Simulation summary

- F-43m GaAs host with hafnium incorporated at 3.12% of the gallium lattice positions (6.9×10²⁰ cm⁻³), periodic array of neutral dopants, at the undoped r2SCAN lattice, no spin-orbit coupling: TASK on r2SCAN geometries (remark: not checked against measurements) majority-channel Hf d-level centroid in the conduction band, E − E_VBM 2.67 eV, bottom of the majority-spin Hf d level in the conduction band, above the valence band edge 2.32 eV, top of the spin-majority Hf d-derived band in the CB, measured from the VBM 2.83 eV, occupation of the majority-spin Hf d level in the conduction band 0.0 %, Hf site-projected fraction of the majority-channel Hf d-like CB states 29 %